At the DD-PBE0 on HSE06 geometries level, Ag on Si's site in diamond cubic Si (Fd-3m) (charge -2, spin 1/2, about C1 symmetry, nucleus: Si with 3 Si at 2.32 to 2.36 Å and 1 Ag at 2.44 Å, with the most spin) (remark: the isotropic part lacks core polarization) shows an A<sub>iso</sub>(²⁹Si) of -171 MHz and an anisotropic ²⁹Si hyperfine constant b (A∥ = a + 2b) of -26.9 MHz.
At the r²SCAN on HSE06 geometries level, Al on Si's site next to interstitial C in 4H-SiC (P63mc) (4H polytype, charge 0, spin 1/2, on the quasi-cubic site of Si, about Cs symmetry, nucleus: Si with 4 C at 1.85 to 1.90 Å, 4.54 Å from the atom with the most spin, mean of 2 alike) (remark: rough, as it's sensitive to the k-mesh; the isotropic part lacks core polarization) shows an A<sub>iso</sub>(²⁹Si) of -14.2 MHz and an anisotropic ²⁹Si hyperfine constant b (A∥ = a + 2b) of -0.97 MHz.
At the r²SCAN on HSE06 geometries level, an Ag substitutional on Si (Ag<sub>Si</sub>) in alpha-quartz SiO<sub>2</sub> (P3<sub>2</sub>21, No. 154) (charge 0, spin 1/2, about C2 symmetry, nucleus: Si with 4 O at 1.60 to 1.62 Å, 3.6 Å from the atom with the most spin, mean of 2 alike) (remark: HSE06, which gave the structure, may spread the hole too far; the isotropic part lacks core polarization) shows an A<sub>iso</sub>(²⁹Si) of -6.91 MHz and an anisotropic ²⁹Si hyperfine constant b (A∥ = a + 2b) of -0.56 MHz.
According to HSE06 hybrid DFT, a Si–O defect pair (Si<sub>N</sub>–O<sub>i</sub>) in beta-Si<sub>3</sub>N<sub>4</sub> (charge 0, spin 1/2, on the N site with 3 Si at a mean 1.74 Å, about C1 symmetry, nucleus: Si with 3 N at 1.75 to 1.78 Å and 1 Si at 2.27 Å, 2.27 Å from the atom with the most spin) (remark: this charge is never the stable one; the isotropic part lacks core polarization) has an A<sub>iso</sub>(²⁹Si) of 32.7 MHz and an anisotropic ²⁹Si hyperfine constant b (A∥ = a + 2b) of 2.76 MHz.